{"formula": "BaRuP (100)", "sg": "P4/nmm, #129", "case": "slab thickness = 8.1 Å", "xc": "DFT-PBEsol", "work function Φ [eV]": 3.0}